| compound | symmetry | case | method | remark | defect formation energy at mid-gap [eV] | lowest-formation-energy charge state at midgap [e] |
|---|---|---|---|---|---|---|
| ScAl7N8 | Cm | interstitial Co, an ordered alloy, with the pure elements as reservoirs | r²SCAN with HSE06 band edges | a lower state may be missing; not checked against measurements | 4.18 | 1 |